DFT results

| crystal | space group | case | theory | remark | work function φ [eV] |
|---|---|---|---|---|---|
| RuIrNi2Al4 | R-3m | (11-20) surface, 10.4 Å film | r²SCAN+rVV10 | - | 5.00 |
| monoclinic Al7Ti3 (110) | C2/m | d_slab = 3.7 Å | HSE | - | 4.19 |
| BaRh2Zn | R3m | (11-20) surface, 8.7 Å film | HISS+SOC | - | 2.97 |
| NiPd4 | - | slab model of the (001) surface, ~9 Å thick ({100} of the parent cubic lattice) | SCAN+rVV10 | - | 5.22 |
| cubic CaLi2Ge (110) | Fm-3m | d_slab = 9.3 Å | DFT-LDA | doubtful | 3.15 |
| tetragonal RhIrGe4 (110) | I41/amd | d_slab = 6.2 Å | r²SCAN | - | 4.63 |
| monoclinic Cr2Sc2CSi2 (100) | C2/m | d_slab = 8.5 Å | vdW-DF-cx | - | 3.41 |
| orthorhombic Pd3V2 (001) | Cmcm | d_slab = 6.5 Å | r²SCAN | - | 4.48 |
| Zr2MoGe2 | P4/mbm | (101) surface, 9.9 Å film | r²SCAN | - | 3.75 |
| trigonal Cu2LaSrAs2 (11-20) | P-3m1 | d_slab = 6.2 Å | r²SCAN+SOC | - | 3.11 |
| marcasite FeS2 (100) | - | d_slab = 11.0 Å | GGA-PBEsol | - | 4.74 |
| monoclinic HfSeTe | C2/m | two-dimensional crystal, thickness 1 layer | DFT-LDA | - | 5.10 |
| trigonal Sn3Au3CuIn2 (11-20) | P3m1 | d_slab = 4.6 Å | HSE | - | 4.33 |
| tetragonal AgBa2O4 (001) | I4/mmm | d_slab = 19.3 Å | optB86b-vdW | - | 3.70 |
| rhombohedral TaTiCN (11-20) | R3m | d_slab = 7.7 Å | r²SCAN | - | 3.53 |
| Mg5Bi | P-62m | (10-10) surface, 14.4 Å film | rMS-RPBEl | - | 3.37 |
| rhombohedral Ni2PtSi4 (11-20) | R-3m | d_slab = 3.7 Å | DFT-LDA | - | 5.11 |
| tetragonal SnSr4P (101) | P4/mmm | d_slab = 8.7 Å | HSE | - | 1.87 |
| tetragonal SnPtSc2 (110) | P4/mmm | d_slab = 4.6 Å | vdW-DF | - | 3.40 |
| tetragonal Al2ZnSc3 (101) | P4/mmm | d_slab = 12.5 Å | HSE | - | 3.77 |
| rhombohedral PdY2Se (11-20) | R-3m | d_slab = 3.9 Å | TM | - | 3.50 |
| tetragonal ZnNdAsO (100) | P4/nmm | d_slab = 4.0 Å | PBEsol+SOC | - | 4.33 |
| trigonal GaYI | P-3m1 | two-dimensional crystal, 2-layer slab | SG4 | - | 4.08 |
| rhombohedral Zn2AgBa (11-20) | R3m | d_slab = 11.2 Å | HISS | - | 3.01 |
| TiCrC | R3m | (11-20) surface, 10.3 Å film | MS-B86bl | - | 3.02 |
| BaIr2Sn2 | I4/mmm | (100) surface, 4.4 Å film | BEEF-vdW | - | 3.90 |
| RuRh2Pt | I4/mmm | (100) surface, 3.8 Å film | HISS+SOC | - | 5.19 |
| orthorhombic Ru5Nb2Ta (100) | Pbam | d_slab = 13.5 Å | r²SCAN | - | 4.15 |
| tetragonal Ga2In2Ba (100) | I4/mmm | d_slab = 4.7 Å | GGA-PBEsol | - | 3.66 |
| tetragonal Ti2HfSi2 (100) | P4/mbm | d_slab = 3.4 Å | GGA-PBEsol | - | 4.08 |
| CaMnSb2 | P4/nmm | (101) surface, 4.0 Å film | r²SCAN | not the ground state; doubtful | 4.07 |
| Ga2In3Mg4 | - | slab model of the (110) surface, film thickness ~8 Å, plane indexed on the ordered lattice, Al replacing the outermost In atoms | GGA-PBEsol | - | 3.64 |